Relaxed structures from a DFT study of Si on C's site near the interface of SiO2 on 4H-SiC(11-20)

They can include metastable forms and reference structures, such as a clean host or a free molecule. Learned potentials proposed many of the starting structures, and made any amorphous part.

A periodic cell (C79H4O57Si107, charge +4), relaxed in r2SCAN:
247
Lattice="10.6618 0 0 0 10.0772 0 0.455 0.5969 26.1351" pbc="T T T"
C 2.853 2.116 0.538
C 8.106 2.138 0.503
Si 2.842 0.206 0.579
C 4.573 7.114 0.629
Si 6.37 7.635 0.637
C 6.424 9.554 0.617
Si 8.155 0.255 0.712
Si 1.043 2.657 0.716
Si 6.341 2.757 0.738
C 0.954 4.556 0.737
Si 4.586 5.219 0.669
Si 9.936 5.366 0.737
C 10.071 7.244 0.723
C 1.107 9.553 0.711
C 6.352 4.628 0.778
Si 1.192 7.666 0.856
Si 3.72 2.696 2.141
Si 9.041 2.744 2.105
Si 0.146 0.188 2.216
Si 5.479 0.179 2.168
C 0.149 2.075 2.226
C 5.483 2.066 2.238
C 3.711 4.582 2.207
C 9.053 4.639 2.232
Si 1.934 5.18 2.24
C 7.301 7.133 2.198
Si 3.756 7.739 2.212
Si 9.073 7.785 2.217
C 3.703 9.643 2.16
C 9.043 9.678 2.221
Si 7.269 5.24 2.266
C 2.018 7.062 2.339
Si 2.839 0.191 3.715
Si 8.157 0.213 3.748
C 2.828 2.08 3.71
C 8.166 2.104 3.697
Si 4.61 5.219 3.743
C 4.647 7.116 3.737
Si 6.413 7.746 3.742
C 1.067 9.624 3.733
C 6.392 9.631 3.711
Si 1.05 2.696 3.758
Si 6.383 2.702 3.754
C 1.05 4.578 3.782
C 6.383 4.59 3.784
Si 9.942 5.224 3.77
C 9.952 7.126 3.754
Si 1.07 7.733 3.792
Si 0.172 0.183 5.281
Si 5.504 0.18 5.266
C 0.169 2.069 5.296
C 5.505 2.071 5.294
Si 3.728 2.699 5.256
Si 9.058 2.705 5.261
C 3.731 4.585 5.288
C 9.059 4.588 5.302
Si 1.957 5.214 5.299
Si 7.284 5.219 5.303
C 1.965 7.107 5.304
C 7.294 7.113 5.284
Si 3.739 7.737 5.261
Si 9.062 7.74 5.287
C 3.731 9.625 5.254
C 9.057 9.631 5.272
Si 2.847 0.18 6.789
Si 8.174 0.178 6.815
C 2.848 2.072 6.806
C 8.177 2.068 6.816
Si 1.069 2.695 6.825
Si 6.4 2.694 6.826
C 1.072 4.578 6.836
C 6.403 4.58 6.843
Si 4.63 5.215 6.819
Si 9.958 5.213 6.827
C 4.632 7.107 6.792
C 9.957 7.108 6.82
Si 1.07 7.733 6.813
Si 6.404 7.733 6.812
C 1.069 9.622 6.814
C 6.401 9.619 6.805
Si 3.744 2.703 8.337
C 1.965 7.101 8.335
Si 3.739 7.733 8.298
Si 9.059 7.727 8.342
C 3.739 9.622 8.324
C 9.067 9.613 8.348
Si 5.519 10.248 8.345
C 0.184 2.063 8.374
C 5.521 2.064 8.379
Si 9.071 2.687 8.356
C 3.751 4.585 8.371
C 9.075 4.572 8.368
Si 1.97 5.206 8.36
Si 7.302 5.205 8.37
C 7.292 7.099 8.36
Si 0.176 10.254 8.351
C 4.655 7.091 9.835
Si 1.041 7.729 9.827
Si 2.836 10.289 9.828
C 2.853 2.096 9.875
C 8.194 2.052 9.915
Si 1.071 2.684 9.913
Si 6.419 2.678 9.917
C 1.088 4.564 9.907
C 6.428 4.569 9.928
Si 4.658 5.203 9.903
Si 9.973 5.195 9.892
C 9.942 7.089 9.877
Si 6.424 7.725 9.893
C 1.073 9.619 9.888
C 6.419 9.606 9.89
Si 8.198 10.236 9.89
Si 3.627 7.82 11.166
C 1.922 7.086 11.313
C 3.723 9.672 11.33
Si 3.752 2.638 11.431
Si 9.091 2.667 11.448
C 9.112 4.554 11.45
Si 1.989 5.19 11.427
Si 9.127 7.713 11.432
C 9.097 9.595 11.429
Si 5.524 10.232 11.412
C 5.536 2.049 11.481
C 10.857 2.034 11.49
C 3.787 4.586 11.483
Si 7.333 5.17 11.46
C 7.318 7.068 11.467
Si 0.212 10.218 11.456
C 2.838 1.95 12.917
Si 1.216 7.681 12.93
Si 2.875 10.14 12.947
C 8.194 2.038 13.015
Si 1.112 2.648 13.025
C 1.165 4.532 12.996
Si 10.046 5.184 12.954
C 10.066 7.069 12.984
Si 6.592 7.735 13.032
C 1.106 9.551 13.036
C 6.434 9.602 12.954
Si 8.208 10.218 12.953
Si 6.423 2.617 13.055
C 6.491 4.54 13.052
Si 4.691 4.918 13.091
Si 4.201 7.515 13.286
C 2.585 6.919 14.092
C 3.925 9.249 14.276
C 9.095 9.542 14.444
Si 3.666 2.423 14.466
Si 9.1 2.706 14.479
C 9.172 4.622 14.519
Si 2.195 5.173 14.457
Si 9.139 7.713 14.46
Si 5.554 10.11 14.549
C 5.457 1.921 14.58
C 10.843 2.002 14.592
C 3.844 4.297 14.618
Si 7.386 5.245 14.569
C 7.394 7.111 14.608
Si 10.813 10.183 14.552
H 8.574 9.901 15.341
Si 3.381 7.927 15.469
H 2.972 1.868 15.649
O 1.194 5.168 15.751
O 10.145 7.052 15.821
O 6.308 9.42 15.831
O 5.583 2.557 15.901
O 6.48 4.933 15.887
Si 10.253 5.249 15.908
O 8.603 2.343 16.008
O 0.494 2.476 15.965
O 4.801 7.304 16.045
O 0.532 9.519 16.026
Si 5.067 4.138 16.063
Si 6.382 7.795 16.094
O 2.285 7.837 16.621
Si 0.694 8.053 16.678
Si 9.856 2.779 16.983
O 9.844 4.425 17.23
O 4.329 4.545 17.412
O 7.129 7.457 17.48
O 0.373 7.53 18.133
O 9.85 2.035 18.377
Si 4.304 4.428 19.034
Si 7.052 8.116 18.993
O 5.532 8.704 19
O 8.35 9.106 19.07
O 2.796 8.251 19.229
O 3.868 2.937 19.377
O 5.812 4.669 19.542
Si 1.221 7.984 19.483
O 3.819 10.515 19.621
O 7.712 2.87 19.655
O 3.291 5.492 19.698
Si 4.144 8.964 19.806
O 0.387 9.335 19.79
Si 9.199 2.306 19.854
Si 9.479 9.486 20.196
Si 3.24 1.767 20.271
O 1.633 1.937 20.259
O 7.237 7.153 20.258
Si 6.771 3.832 20.543
O 1.112 6.754 20.514
O 9.177 0.914 20.643
O 10.119 3.296 20.72
Si 2.296 5.737 20.971
Si 0.915 2.938 21.31
O 7.698 4.864 21.349
O 4.371 8.531 21.342
O 1.697 4.338 21.457
O 9.392 8.551 21.477
O 5.9 3.042 21.62
Si 7.192 6.349 21.662
O 3.638 1.83 21.835
O 3.083 6.399 22.215
O 5.675 6.371 22.209
Si 4.391 7.319 22.411
Si 4.978 2.209 22.625
O 0.93 2.233 22.782
O 8.126 6.899 22.871
O 5.776 0.883 23.05
Si 8.86 8.331 22.955
O 7.805 9.465 23.363
O 8.018 2.001 23.927
O 4.458 7.952 23.893
Si 7.079 0.678 23.958
O 4.608 3.027 23.964
O 10.024 3.757 24.035
O 10.124 8.304 23.975
Si 0.84 3.105 24.134
O 2.212 3.991 24.304
O 7.582 4.553 24.419
Si 8.623 3.29 24.699
Si 3.654 3.71 25.051
Si 3.983 8.385 25.347
Si 7.789 5.811 25.447
Si 10.309 8.991 25.403
O 3.88 10.022 25.449
O 4.3 5.147 25.5
O 7.481 7.442 25.456
O 1.003 9.976 25.535
O 9.207 10.165 25.544
O 6.431 10.586 25.475
O 0.757 2.448 25.624
O 9.397 5.68 25.636
H 6.016 2.917 25.716
O 2.491 7.775 25.672
H 1.932 5.545 25.996

A periodic cell (C79H4O57Si107, charge +4), relaxed in r2SCAN:
247
Lattice="10.6618 0 0 0 10.0772 0 0.455 0.5969 26.1351" pbc="T T T"
C 2.848 2.117 0.54
C 8.101 2.138 0.504
Si 2.837 0.206 0.58
C 4.568 7.114 0.631
Si 6.364 7.635 0.639
C 6.419 9.554 0.618
Si 8.15 0.255 0.713
Si 1.038 2.657 0.718
Si 6.335 2.757 0.739
C 0.949 4.556 0.738
Si 4.581 5.219 0.671
Si 9.931 5.367 0.738
C 10.066 7.244 0.724
C 1.101 9.553 0.712
C 6.347 4.628 0.779
Si 1.187 7.665 0.857
Si 3.714 2.696 2.142
Si 9.036 2.744 2.106
Si 0.14 0.188 2.218
Si 5.473 0.179 2.17
C 0.144 2.075 2.228
C 5.478 2.066 2.239
C 3.705 4.582 2.209
C 9.048 4.639 2.234
Si 1.929 5.18 2.242
C 7.296 7.133 2.199
Si 3.75 7.74 2.213
Si 9.068 7.785 2.219
C 3.697 9.643 2.162
C 9.038 9.678 2.223
Si 7.264 5.24 2.267
C 2.012 7.063 2.34
Si 2.834 0.191 3.717
Si 8.151 0.213 3.749
C 2.823 2.081 3.711
C 8.161 2.104 3.699
Si 4.604 5.219 3.745
C 4.642 7.116 3.739
Si 6.407 7.746 3.743
C 1.062 9.624 3.734
C 6.387 9.631 3.713
Si 1.044 2.696 3.759
Si 6.378 2.702 3.755
C 1.045 4.578 3.783
C 6.378 4.59 3.785
Si 9.937 5.225 3.771
C 9.947 7.126 3.756
Si 1.065 7.733 3.793
Si 0.167 0.183 5.283
Si 5.499 0.18 5.267
C 0.164 2.069 5.298
C 5.5 2.071 5.296
Si 3.723 2.699 5.258
Si 9.052 2.705 5.263
C 3.726 4.585 5.289
C 9.054 4.588 5.304
Si 1.952 5.214 5.3
Si 7.278 5.219 5.305
C 1.96 7.107 5.306
C 7.289 7.113 5.285
Si 3.734 7.738 5.262
Si 9.057 7.74 5.288
C 3.726 9.625 5.255
C 9.052 9.631 5.274
Si 2.841 0.18 6.79
Si 8.169 0.178 6.817
C 2.842 2.072 6.808
C 8.172 2.068 6.817
Si 1.064 2.695 6.827
Si 6.395 2.694 6.828
C 1.066 4.578 6.838
C 6.398 4.58 6.845
Si 4.625 5.215 6.821
Si 9.953 5.213 6.829
C 4.627 7.107 6.794
C 9.952 7.108 6.822
Si 1.065 7.733 6.814
Si 6.399 7.733 6.814
C 1.064 9.622 6.815
C 6.396 9.619 6.807
Si 3.739 2.703 8.339
C 1.96 7.101 8.337
Si 3.734 7.733 8.299
Si 9.054 7.727 8.344
C 3.734 9.622 8.326
Si 5.514 10.248 8.347
C 0.178 2.064 8.376
C 5.515 2.064 8.381
Si 9.066 2.687 8.357
C 3.746 4.585 8.373
C 9.07 4.572 8.37
Si 1.964 5.206 8.362
Si 7.297 5.205 8.372
C 7.287 7.099 8.362
C 9.062 9.613 8.35
Si 0.171 10.254 8.353
C 4.649 7.091 9.836
Si 1.035 7.729 9.829
Si 2.831 10.289 9.83
C 2.848 2.095 9.876
C 8.188 2.052 9.917
Si 1.066 2.684 9.915
Si 6.414 2.678 9.919
C 1.083 4.564 9.909
C 6.423 4.569 9.93
Si 4.652 5.203 9.905
Si 9.967 5.195 9.893
C 9.937 7.089 9.878
Si 6.419 7.725 9.895
C 1.067 9.619 9.89
C 6.413 9.606 9.892
Si 8.193 10.236 9.892
Si 3.622 7.82 11.167
C 1.917 7.086 11.315
C 3.717 9.672 11.332
Si 3.747 2.638 11.433
Si 9.085 2.667 11.45
Si 1.984 5.19 11.429
Si 9.122 7.713 11.434
C 9.092 9.595 11.431
Si 5.519 10.232 11.414
C 5.531 2.049 11.483
C 10.851 2.034 11.492
C 3.781 4.586 11.485
C 9.107 4.554 11.452
Si 7.328 5.17 11.462
C 7.313 7.068 11.469
Si 0.206 10.218 11.458
C 2.833 1.95 12.918
Si 1.211 7.681 12.932
Si 2.869 10.14 12.949
C 8.189 2.038 13.017
Si 1.106 2.648 13.027
C 1.159 4.532 12.998
Si 10.041 5.184 12.956
C 10.06 7.069 12.986
Si 6.587 7.735 13.034
C 1.101 9.551 13.038
C 6.429 9.603 12.955
Si 8.203 10.219 12.955
Si 6.418 2.617 13.057
C 6.486 4.54 13.053
Si 4.685 4.918 13.093
Si 4.196 7.516 13.287
C 2.58 6.92 14.094
C 3.92 9.249 14.278
C 9.089 9.542 14.446
Si 3.661 2.423 14.468
Si 9.094 2.705 14.481
C 9.166 4.622 14.521
Si 2.19 5.173 14.458
Si 9.134 7.713 14.461
C 5.451 1.922 14.582
C 10.837 2.002 14.594
C 3.838 4.297 14.62
Si 7.38 5.245 14.571
C 7.389 7.111 14.61
Si 5.549 10.11 14.551
Si 10.808 10.183 14.555
H 8.569 9.902 15.343
Si 3.376 7.927 15.47
H 2.967 1.868 15.65
O 1.188 5.169 15.753
O 10.139 7.052 15.823
O 6.303 9.421 15.832
O 5.578 2.558 15.902
O 6.474 4.933 15.889
Si 10.248 5.249 15.91
O 8.598 2.343 16.011
O 0.489 2.476 15.967
O 4.796 7.305 16.047
O 0.526 9.519 16.028
Si 5.061 4.138 16.065
Si 6.377 7.796 16.096
O 2.28 7.838 16.622
Si 0.689 8.053 16.679
Si 9.851 2.778 16.986
O 9.839 4.425 17.232
O 4.322 4.544 17.413
O 7.125 7.458 17.481
O 0.367 7.527 18.133
O 9.846 2.034 18.379
Si 4.301 4.427 19.035
Si 7.047 8.117 18.995
O 5.526 8.703 19.002
O 8.343 9.107 19.075
O 2.79 8.25 19.23
O 3.857 2.938 19.379
O 5.811 4.663 19.538
Si 1.216 7.981 19.484
O 3.814 10.514 19.621
O 7.709 2.865 19.661
O 3.295 5.495 19.704
Si 4.138 8.963 19.808
O 0.382 9.331 19.792
Si 9.197 2.304 19.858
Si 9.475 9.485 20.199
Si 3.234 1.765 20.272
O 1.627 1.931 20.262
O 7.23 7.152 20.259
Si 6.767 3.83 20.544
O 1.107 6.749 20.512
O 9.178 0.913 20.648
O 10.117 3.297 20.722
Si 2.293 5.735 20.973
Si 0.912 2.936 21.312
O 4.365 8.531 21.343
O 7.692 4.864 21.351
O 1.699 4.333 21.456
O 9.387 8.548 21.48
O 5.892 3.043 21.621
Si 7.184 6.348 21.663
O 3.633 1.827 21.836
O 3.074 6.401 22.219
O 5.666 6.369 22.206
Si 4.385 7.319 22.413
Si 4.972 2.209 22.626
O 0.926 2.233 22.784
O 8.115 6.9 22.873
Si 8.853 8.33 22.956
O 5.772 0.884 23.051
O 7.8 9.467 23.364
O 8.014 2.002 23.928
O 4.455 7.951 23.894
Si 7.074 0.679 23.959
O 4.602 3.027 23.965
O 10.019 3.758 24.037
O 10.117 8.303 23.978
Si 0.835 3.105 24.136
O 2.207 3.991 24.306
O 7.577 4.554 24.42
Si 8.618 3.291 24.701
Si 3.649 3.711 25.053
Si 3.978 8.385 25.348
Si 7.783 5.811 25.449
Si 10.303 8.99 25.404
O 4.295 5.147 25.502
O 7.476 7.443 25.458
O 0.998 9.975 25.537
O 3.875 10.022 25.45
O 9.203 10.166 25.546
O 6.426 10.586 25.476
O 0.752 2.449 25.626
O 9.392 5.68 25.638
H 6.01 2.916 25.718
O 2.486 7.775 25.672
H 1.927 5.545 25.997

A periodic cell (C79H4O57Si107), relaxed in r2SCAN:
247
Lattice="10.6618 0 0 0 10.0772 0 0.455 0.5969 26.1351" pbc="T T T"
C 8.099 2.127 0.512
Si 2.804 0.17 0.609
C 2.821 2.091 0.577
C 4.55 7.091 0.643
C 6.418 9.532 0.621
Si 8.118 0.227 0.71
Si 4.569 5.2 0.701
C 10.05 7.237 0.738
Si 6.343 7.637 0.657
C 1.086 9.529 0.747
Si 1.018 2.651 0.764
Si 6.327 2.74 0.757
C 0.933 4.547 0.766
C 6.336 4.612 0.802
Si 9.921 5.368 0.772
Si 1.175 7.685 0.879
Si 9.02 2.747 2.126
Si 0.127 0.191 2.213
Si 5.448 0.167 2.157
C 5.461 2.056 2.246
Si 3.697 2.686 2.174
C 3.685 4.57 2.225
C 7.27 7.124 2.214
Si 3.72 7.729 2.237
Si 9.046 7.788 2.228
C 3.676 9.633 2.18
C 9.016 9.676 2.219
C 0.118 2.074 2.255
C 9.026 4.638 2.255
Si 1.912 5.18 2.275
Si 7.248 5.241 2.297
C 1.984 7.05 2.359
Si 2.802 0.187 3.731
Si 8.129 0.215 3.748
C 2.795 2.08 3.727
C 8.133 2.108 3.708
C 1.029 9.629 3.748
C 6.359 9.636 3.715
Si 1.013 2.701 3.784
Si 6.351 2.702 3.771
C 1.017 4.582 3.805
C 6.349 4.592 3.802
Si 4.578 5.219 3.77
Si 9.91 5.233 3.794
C 4.612 7.119 3.763
C 9.915 7.134 3.774
Si 1.036 7.739 3.81
Si 6.379 7.752 3.757
Si 0.136 0.191 5.292
Si 5.467 0.189 5.272
C 0.13 2.081 5.313
C 5.465 2.083 5.303
Si 3.687 2.707 5.28
Si 9.018 2.716 5.28
C 3.689 4.597 5.307
C 9.019 4.602 5.319
Si 1.914 5.226 5.326
Si 7.242 5.23 5.327
C 1.922 7.121 5.332
C 7.252 7.127 5.303
Si 3.699 7.746 5.296
Si 9.023 7.756 5.306
C 3.692 9.635 5.269
C 9.017 9.647 5.285
Si 2.805 0.193 6.811
Si 8.132 0.198 6.825
C 2.801 2.089 6.82
C 8.129 2.091 6.824
Si 1.022 2.711 6.85
Si 6.352 2.712 6.843
Si 4.579 5.233 6.849
C 4.582 7.126 6.833
C 9.911 7.13 6.842
Si 6.355 7.752 6.838
C 1.026 9.641 6.828
C 6.358 9.64 6.815
C 1.024 4.599 6.858
C 6.353 4.601 6.858
Si 9.91 5.234 6.851
Si 1.028 7.752 6.852
C 3.697 9.641 8.34
Si 5.472 0.195 8.358
Si 10.797 0.199 8.367
C 5.467 2.092 8.384
C 10.792 2.091 8.39
Si 3.688 2.723 8.363
Si 9.019 2.716 8.372
C 3.694 4.609 8.39
C 9.018 4.603 8.382
Si 1.914 5.234 8.393
Si 7.243 5.236 8.392
C 1.914 7.129 8.381
C 7.237 7.13 8.38
Si 3.692 7.751 8.369
Si 9.009 7.756 8.372
C 9.021 9.645 8.36
C 2.792 2.106 9.882
C 8.136 2.093 9.919
Si 1.021 2.722 9.934
Si 6.359 2.719 9.926
C 1.021 4.603 9.927
C 6.362 4.607 9.937
Si 4.581 5.229 9.947
Si 9.91 5.239 9.913
C 4.586 7.123 9.914
C 9.889 7.132 9.899
Si 0.998 7.756 9.898
Si 6.359 7.753 9.93
C 1.032 9.649 9.892
C 6.371 9.642 9.896
Si 2.8 10.301 9.856
Si 8.149 10.274 9.905
Si 3.681 2.695 11.434
C 1.863 7.123 11.402
Si 3.606 7.823 11.356
C 9.066 9.645 11.428
C 3.687 9.696 11.354
Si 5.48 10.283 11.418
Si 10.833 10.27 11.447
C 5.469 2.098 11.47
C 10.801 2.096 11.504
Si 9.033 2.725 11.453
C 3.694 4.576 11.478
C 9.034 4.611 11.455
Si 1.929 5.234 11.459
Si 7.245 5.245 11.476
C 7.254 7.136 11.479
Si 9.048 7.756 11.459
C 2.77 2.01 12.921
C 6.478 9.697 12.928
Si 2.821 10.201 12.943
C 8.131 2.095 12.993
Si 6.361 2.735 13.012
C 1.1 4.62 13.035
C 6.36 4.624 13.037
Si 9.968 5.242 12.968
C 9.97 7.124 12.989
Si 1.107 7.733 13.016
Si 6.387 7.822 13.028
C 1.051 9.613 12.979
Si 8.207 10.278 12.961
Si 1.056 2.726 13.059
Si 4.507 5.129 13.123
Si 4.114 7.421 13.506
C 3.934 9.432 14.211
Si 9.023 2.742 14.45
Si 5.537 10.283 14.366
C 5.406 2.057 14.534
Si 3.577 2.505 14.473
C 9.054 4.621 14.491
Si 7.303 5.309 14.5
C 2.18 7.169 14.5
C 7.349 7.182 14.54
Si 9.097 7.719 14.519
C 9.075 9.577 14.477
Si 10.81 10.2 14.51
C 10.77 2.029 14.603
Si 2.032 5.304 14.59
C 3.691 4.363 14.673
H 8.592 9.978 15.379
H 2.954 1.85 15.647
O 0.983 5.018 15.802
O 9.789 6.937 15.833
Si 4.227 8.779 15.834
O 0.771 9.423 15.807
O 5.585 2.677 15.85
O 6.397 5.077 15.863
Si 10.055 5.314 15.917
O 5.911 9.405 15.875
O 8.491 2.34 15.972
O 0.379 2.41 16.022
Si 4.996 4.233 16.008
Si 6.486 7.653 16.066
Si 1.718 8.136 16.112
O 4.888 7.293 16.154
O 3.013 8.95 16.825
Si 9.72 2.802 16.958
O 9.635 4.426 17.225
O 1.281 7.267 17.429
O 4.38 4.525 17.456
O 7.246 7.501 17.469
O 9.689 2.066 18.365
Si 4.534 4.222 19.025
Si 1.52 7.618 18.995
Si 7.143 8.103 18.991
O 5.674 8.796 19.006
O 8.45 9.046 19.135
O 4.02 2.738 19.323
O 3.09 7.918 19.278
O 0.488 8.821 19.349
O 6.098 4.314 19.409
O 3.685 10.343 19.58
Si 4.261 8.879 19.81
Si 9.339 2.127 19.94
O 3.678 5.272 19.879
O 1.26 6.35 19.979
Si 9.77 9.24 20.076
Si 3.298 1.651 20.245
O 7.78 2.445 20.174
O 7.219 7.066 20.21
O 1.708 1.917 20.264
O 9.751 0.699 20.536
O 10.204 3.222 20.748
Si 6.867 3.668 20.681
Si 2.433 5.628 20.848
Si 1.008 2.904 21.34
O 7.736 4.828 21.375
O 9.683 8.396 21.434
O 4.557 8.558 21.364
O 1.819 4.288 21.48
Si 7.177 6.311 21.646
O 3.722 1.674 21.801
O 5.784 3.199 21.759
O 3.012 6.539 22.062
O 5.652 6.316 22.196
Si 4.394 7.319 22.395
Si 4.98 2.156 22.673
O 0.998 2.224 22.82
O 8.108 6.962 22.794
Si 8.968 8.327 22.869
O 5.895 0.886 22.996
O 7.97 9.551 23.166
Si 7.187 0.656 23.938
O 8.065 2.025 23.919
O 4.406 7.902 23.896
O 4.508 2.872 24.028
O 10.039 3.759 24.034
O 10.134 8.267 23.989
Si 0.85 3.107 24.169
O 2.212 4.004 24.337
O 7.593 4.565 24.428
Si 8.639 3.302 24.737
Si 3.632 3.663 25.114
Si 3.961 8.363 25.369
Si 10.303 8.991 25.415
O 6.468 10.488 25.395
O 4.319 5.094 25.512
Si 7.773 5.804 25.494
O 7.455 7.431 25.462
O 0.969 9.967 25.52
O 3.868 10.002 25.465
O 9.147 10.127 25.521
O 0.745 2.453 25.649
H 6.01 2.901 25.728
O 9.383 5.661 25.665
O 2.473 7.755 25.693
H 1.914 5.538 26.028

A periodic cell (C79H4O57Si107), relaxed in r2SCAN:
247
Lattice="10.6618 0 0 0 10.0772 0 0.455 0.5969 26.1351" pbc="T T T"
C 8.091 2.117 0.513
Si 2.798 0.165 0.611
C 2.816 2.084 0.573
C 4.544 7.084 0.641
C 6.41 9.523 0.623
Si 8.109 0.218 0.713
Si 4.562 5.193 0.699
C 10.047 7.227 0.741
Si 6.336 7.627 0.656
Si 1.011 2.64 0.757
Si 6.319 2.731 0.757
C 0.925 4.536 0.763
C 6.328 4.602 0.801
Si 9.914 5.358 0.77
C 1.082 9.521 0.751
Si 1.173 7.675 0.874
Si 9.011 2.735 2.124
Si 0.118 0.178 2.213
Si 5.44 0.154 2.159
C 5.452 2.043 2.247
Si 3.689 2.674 2.171
C 3.677 4.557 2.222
C 7.264 7.112 2.213
Si 3.713 7.717 2.231
Si 9.04 7.776 2.226
C 3.668 9.622 2.181
C 9.008 9.663 2.221
C 0.11 2.062 2.25
C 9.018 4.625 2.253
Si 1.904 5.167 2.271
Si 7.24 5.228 2.295
C 1.978 7.036 2.356
Si 2.792 0.172 3.73
Si 8.119 0.2 3.748
C 2.785 2.064 3.726
C 8.124 2.093 3.708
C 1.019 9.614 3.748
C 6.349 9.62 3.719
Si 1.003 2.686 3.78
Si 6.342 2.687 3.773
C 1.008 4.566 3.801
C 6.341 4.576 3.801
Si 4.569 5.203 3.765
Si 9.901 5.217 3.791
C 4.605 7.102 3.752
C 9.907 7.119 3.771
Si 1.027 7.724 3.804
Si 6.371 7.736 3.754
Si 0.123 0.172 5.289
Si 5.455 0.171 5.277
C 0.12 2.063 5.311
C 5.456 2.064 5.307
Si 3.677 2.687 5.279
Si 9.008 2.698 5.279
C 3.679 4.576 5.302
C 9.009 4.584 5.316
Si 1.905 5.207 5.321
Si 7.233 5.212 5.325
C 1.913 7.102 5.326
C 7.244 7.108 5.3
Si 3.69 7.727 5.278
Si 9.014 7.738 5.3
C 3.68 9.616 5.268
C 9.004 9.63 5.285
Si 2.79 0.17 6.809
Si 8.117 0.178 6.824
C 2.789 2.064 6.822
C 8.118 2.071 6.825
Si 1.011 2.69 6.847
Si 6.342 2.69 6.849
Si 4.57 5.207 6.84
Si 9.9 5.213 6.846
C 4.575 7.101 6.801
C 9.901 7.11 6.833
Si 1.016 7.731 6.843
Si 6.346 7.731 6.832
C 1.011 9.619 6.825
C 6.342 9.62 6.826
C 1.014 4.578 6.853
C 6.345 4.579 6.859
Si 3.683 7.721 8.322
C 3.677 9.613 8.34
C 5.458 2.067 8.396
C 10.783 2.07 8.39
Si 3.678 2.689 8.367
Si 9.008 2.694 8.373
C 3.682 4.572 8.381
C 9.011 4.581 8.379
Si 1.907 5.208 8.385
Si 7.235 5.213 8.393
C 1.905 7.104 8.37
C 7.232 7.109 8.376
Si 9.003 7.735 8.36
C 9.001 9.624 8.358
Si 5.451 10.248 8.375
Si 10.779 10.254 8.361
C 4.583 7.072 9.821
C 2.784 2.064 9.895
C 8.126 2.07 9.92
Si 1.015 2.698 9.933
Si 6.35 2.69 9.944
C 1.02 4.581 9.923
C 6.358 4.581 9.942
Si 4.576 5.181 9.928
Si 9.905 5.215 9.907
C 9.89 7.108 9.883
Si 0.994 7.732 9.891
Si 6.344 7.73 9.919
C 1.004 9.625 9.893
C 6.336 9.619 9.928
Si 2.779 10.262 9.864
Si 8.112 10.252 9.898
Si 3.631 7.754 11.244
C 9.028 4.588 11.448
C 1.874 7.103 11.41
Si 9.028 7.739 11.421
C 3.68 9.624 11.358
C 9.001 9.631 11.418
Si 10.769 10.271 11.425
C 5.47 2.067 11.503
C 10.797 2.09 11.503
Si 3.675 2.616 11.459
Si 9.025 2.708 11.454
C 3.685 4.51 11.475
Si 1.929 5.204 11.454
Si 7.241 5.222 11.482
C 7.252 7.123 11.466
Si 5.459 10.255 11.489
C 9.93 7.088 12.934
C 0.942 9.606 12.932
Si 2.729 9.992 12.914
C 2.788 1.883 12.977
C 8.138 2.082 13.002
C 1.115 4.614 13.037
C 6.383 4.586 13.048
Si 9.961 5.216 12.958
Si 0.996 7.742 12.962
Si 8.157 10.272 12.974
Si 1.075 2.692 13.071
Si 6.373 2.696 13.06
Si 4.533 5 13.103
Si 6.528 7.846 13.063
C 6.38 9.716 13.059
Si 4.417 7.243 13.226
C 3.208 8.339 14.091
C 9.091 9.566 14.417
Si 3.601 2.439 14.52
Si 9.026 2.752 14.457
C 9.064 4.628 14.497
Si 7.305 5.329 14.526
C 2.006 7.363 14.528
Si 9.128 7.716 14.485
Si 10.769 10.231 14.488
C 5.451 2.041 14.633
C 10.765 2.047 14.591
Si 2.061 5.368 14.562
C 7.403 7.184 14.572
C 3.689 4.347 14.668
Si 5.758 10.271 14.8
H 8.623 9.928 15.335
Si 4.115 8.867 15.569
H 2.973 1.806 15.702
O 1.027 5.11 15.785
O 9.847 6.965 15.799
O 5.539 2.707 15.941
O 6.382 5.079 15.855
Si 10.085 5.338 15.907
O 0.663 9.554 15.863
O 6.779 9.591 15.947
O 8.511 2.358 15.984
O 0.402 2.455 15.992
Si 4.985 4.271 16.031
O 5.071 7.644 16.141
Si 6.674 7.928 16.113
Si 1.584 8.254 16.182
O 2.956 9.038 16.673
Si 9.753 2.821 16.956
O 9.689 4.448 17.218
O 4.35 4.617 17.46
O 1.208 7.382 17.503
O 7.346 7.466 17.512
O 9.742 2.083 18.362
Si 4.526 4.288 19.025
Si 7.221 8.115 19.001
O 5.757 8.822 19.032
Si 1.554 7.713 19.053
O 3.14 7.99 19.219
O 8.521 9.072 19.151
O 3.991 2.811 19.315
O 6.092 4.355 19.403
O 0.569 8.938 19.454
O 3.773 10.399 19.567
Si 4.326 8.92 19.787
Si 9.356 2.169 19.93
O 3.696 5.345 19.895
O 1.296 6.441 20.03
O 7.795 2.492 20.12
Si 9.805 9.3 20.122
Si 3.314 1.686 20.229
O 7.287 7.095 20.239
O 1.718 1.925 20.254
O 9.741 0.758 20.581
O 10.226 3.27 20.727
Si 6.872 3.692 20.661
Si 2.452 5.67 20.873
Si 1.024 2.927 21.321
O 7.744 4.834 21.377
O 4.561 8.576 21.351
O 1.84 4.309 21.463
O 9.7 8.435 21.464
O 5.805 3.195 21.742
Si 7.207 6.323 21.654
O 3.722 1.71 21.791
O 3.036 6.554 22.101
O 5.68 6.346 22.198
Si 4.42 7.347 22.392
Si 4.987 2.169 22.662
O 0.999 2.244 22.801
O 8.144 6.946 22.814
Si 8.974 8.328 22.886
O 5.885 0.889 22.998
O 7.952 9.532 23.187
Si 7.173 0.649 23.941
O 8.061 2.012 23.922
O 4.432 7.929 23.895
O 4.516 2.888 24.018
O 10.031 3.753 24.035
O 10.141 8.264 24.002
Si 0.845 3.106 24.16
O 2.207 4.003 24.335
O 7.584 4.553 24.43
Si 8.633 3.292 24.736
Si 3.629 3.661 25.108
Si 3.962 8.364 25.366
Si 10.301 8.987 25.424
O 6.458 10.486 25.401
O 4.31 5.092 25.512
Si 7.765 5.795 25.491
O 7.447 7.421 25.463
O 0.967 9.96 25.525
O 3.863 10.001 25.468
O 9.144 10.12 25.529
O 0.743 2.444 25.639
H 6 2.891 25.73
O 9.375 5.654 25.664
O 2.473 7.751 25.687
H 1.905 5.528 26.026
